Formula; Symmetry; System; Functional; Remark; Result
rocksalt magnesium monoxide; -; Ga_Mg-N_O complex, q = -1, S = 1/2, near-C4v symmetry; r2SCAN on HSE06 geometries; this charge is never the stable one; "summed spin population Σρ(Ga) 0.40 electrons; summed spin population Σρ(Mg) 0.10 electrons; summed spin population Σρ(N) 0.07 electrons; summed spin population Σρ(O) 0.43 electrons"
zincblende gallium monophosphide; F-43m, #216; Si_Ga-Si_Ga complex, q = +1, S = 1/2, approximately C_2v symmetry; HSE06; -; "summed spin population Σρ(Ga) 0.23 electrons; summed spin population Σρ(P) 0.43 electrons; summed spin population Σρ(Si) 0.34 electrons"
baddeleyite (zirconium(IV) oxide); -; Ga_Zr-N_O complex, net charge -1, electron spin 1/2, host O site with 3 bonds to Zr averaging 2.09 Å, symmetry close to C1; HSE06; this charge is never the stable one; "summed spin population Σρ(Ga) -0.01 electrons; summed spin population Σρ(N) 0.89 electrons; summed spin population Σρ(O) 0.12 electrons; summed spin population Σρ(Zr) -0.01 electrons"
β-Ga2O3; C2/m; Zn on Ga's site next to Zr on Ga's site, charge +1, spin 1/2, on the Ga site with 4 O at a mean 1.84 Å and the Ga site with 6 O at a mean 2.00 Å, about C1 symmetry; PBEsol on HSE06 geometries; -; "summed spin population Σρ(Ga) -0.02 electrons; summed spin population Σρ(O) 1.00 electrons; summed spin population Σρ(Zn) 0.01 electrons; summed spin population Σρ(Zr) 0.00 electrons"
wurtzite GaN; P63mc; Li on Ga's site next to Mn on Ga's site, charge -2, spin 2, about Cs symmetry; HSE06; -; "summed spin population Σρ(Ga) 0.11 electrons; summed spin population Σρ(Li) 0.00 electrons; summed spin population Σρ(Mn) 3.88 electrons; summed spin population Σρ(N) 0.02 electrons"
InGaZnO4; P2/m; Zn on Ga's site next to a vacancy of O, Ga and Zn ordered in rows, charge 0, spin 1/2, on the O site with 2 Ga and 2 Zn at a mean 1.99 Å, about Cs symmetry; r2SCAN on HSE06 geometries; this charge is never the stable one; "summed spin population Σρ(Ga) 0.04 electrons; summed spin population Σρ(In) 0.03 electrons; summed spin population Σρ(O) 0.40 electrons; summed spin population Σρ(Zn) 0.53 electrons"
alpha-quartz silicon(IV) oxide; P3221, #154; Ga_Si-Li_i complex, spin-1/2 center with charge +1 and roughly C1 symmetry; DD-PBE0 on HSE06 geometries; HSE06, which gave the structure, may spread the hole too far; "summed spin population Σρ(Ga) -0.01 electrons; summed spin population Σρ(Li) 0.00 electrons; summed spin population Σρ(O) 1.02 electrons; summed spin population Σρ(Si) -0.01 electrons"
rutile TiO2; P42/mnm; Ga on Ti's site next to interstitial H, charge -1, spin 1/2, about C1 symmetry; r2SCAN on HSE06 geometries; -; "summed spin population Σρ(Ga) 0.00 electrons; summed spin population Σρ(H) 0.00 electrons; summed spin population Σρ(O) 0.01 electrons; summed spin population Σρ(Ti) 0.99 electrons"
diamond-cubic Ge; Fd-3m; Ga on Ge's site next to a vacancy of Ge, at the measured lattice, charge -2, spin 1/2, about Cs symmetry; HSE06; "probably depends on the cell's size; sensitive to the k-mesh"; "summed spin population Σρ(Ga) 0.00 electrons; summed spin population Σρ(Ge) 1.00 electrons"